DFT results

Q: What does r2SCAN+rVV10 give for CdSnF4 (space group Pc)?
A: The magnetization M is 0.00 μB per atom.

Task: estimate the r2SCAN, averaged at 300 K result for orthorhombic BaCrSe₂ (barium chromium selenide) (space group No. 63).
Answer: average effective mass of holes 2.56 m_0

Q: What does HSE06+D3 give for monoclinic Ta₂O₅ (tantalum oxide) (space group No. 12)?
A: The formation energy from the elements is -2.86 eV atom⁻¹.
In the lab, Ta2O5 (phase not stated) shows a formation enthalpy of -2048 kJ/mol, or -3.032 eV/atom (298 K).

Task: estimate the a learned potential, on a structure that the potential relaxed and DFT didn't result for CsRhPt3P2 (space group P4/nmm).
Answer: MLIP-relaxed volume (no DFT relaxation) 19.73 Å³ per atom, ΔEf with both energy and relaxation from an ML potential instead of DFT -0.509 eV atom⁻¹ and ΔE_MLIP vs. competing phases (MLIP-relaxed, not DFT-relaxed) 10 meV per atom

Q: What does Boltzmann equation in PET-MAD, on a structure that the potential relaxed and DFT didn't give for tetragonal TlLaTe₄ (thallium lanthanum telluride) (space group No. 85) (temperature: 300)?
A: The directionally averaged lattice contribution to the thermal conductivity at 300 K (MLFF + BTE) is 0.48 W/m-K, the largest eigenvalue of the κl tensor at 300 K (MLIP + BTE) is 0.60 W/m-K, the lattice thermal conductivity along the least conductive direction at 300 K (BTE, machine-learned potential) is 0.24 W/m-K, the max/min LTC anisotropy at 300 K (MLIP-BTE) is 2.55, the MLIP-BTE average κ_lat at 300 K with no isotope scattering is 0.48 W/m-K and the average phonon linewidth-to-frequency ratio at 300 K from the Boltzmann transport equation with a machine-learned interatomic potential is 4.3 %.

Q: What does the Bethe-Salpeter equation (on r2SCAN's bands) give for α-PdCl₂ (space group No. 58)?
A: The Eb^BSE (lowest singlet exciton) is 1.278 eV and the singlet–triplet energy gap ΔEST is 602.0 meV.

Q: What does DFT-HSE06 give for AsOBr (space group Pbcm)?
A: The theoretical Eg^dir is 3.36 eV.

Q: What does linear response in PBEsol give for tetragonal Nb₂GeH₂ (space group No. 139)?
A: The λe-ph is 0.70.

Q: What does DFT-r2SCAN give for tetragonal LuZnGa₃ intermetallic (space group No. 119)?
A: The highest Γ-point phonon frequency without LO–TO splitting is 278 cm^-1 and the minimum optical vibrational frequency is -34 cm^-1.

Task: estimate the DFT-PBE result for tetragonal Li₂CaSn₂ intermetallic (space group No. 139).
Answer: theoretical density 3.93 g/cm^3, ΔE vs. competing phases 46 meV per atom, cohesive energy per atom 2.74 eV atom⁻¹ and DOS(EF) 0.43 per eV per atom

Q: What does r2SCAN with independent particles and HSE06's gap, where absorption reaches 1 per μm give for monoclinic Sr₄Al₆O₁₁Te (space group No. 8) (remark: by direct transitions alone, 0.36 eV above the indirect gap)?
A: The E(α = 1 μm⁻¹) is 4.07 eV.

Task: estimate the DFT-r2SCAN result for Ti2Al7C (space group R-3m) (species: O2).
Answer: energy liberated on incorporation of O₂ 10.94 eV per molecule and O₂ mass uptake (step 1) 12.3 %